First-principles data

Crystal  Symmetry  Case  Theory  Remark  Result
ZnCd3Se4  Pm, no. 6  +1.6% [100] uniaxial strain  DFT (r2SCAN)  -  harmonic average of the effective mass of holes over crystal directions 0.289 m0; strain energy Es 1.398 meV per atom; uniaxial stress (tension positive) 1.113 GPa
YScN2  P3m1, no. 156  -  DFT (r2SCAN)  -  harmonic average of the effective mass of holes over crystal directions 0.460 m0
AlGa4N5  R-3m, no. 166  -  DFT (PBEsol)  doubtful  harmonic average of the effective mass of holes over crystal directions 0.696 m0
AlBN2  P-6m2, no. 187  -  PBE+D3(BJ)  -  harmonic average of the effective mass of holes over crystal directions 1.659 m0
CaCsF3  Pm-3m, no. 221  lattice parameters set to CsPbF3 values  DFT (PBEsol)  doubtful  harmonic average of the effective mass of holes over crystal directions 3.674 m0
BaCaHf2O6  Pm  +2.25% uniaxial strain along [010]  DFT (PBEsol)  doubtful  harmonic average of the effective mass of holes over crystal directions 1.502 m0
AlSbO4  P3121  -  DFT-LDA  doubtful  harmonic average of the effective mass of holes over crystal directions 7.229 m0
BiCuBr4  R-3m, no. 166  -  DFT (PBE)  doubtful  harmonic average of the effective mass of holes over crystal directions 1.187 m0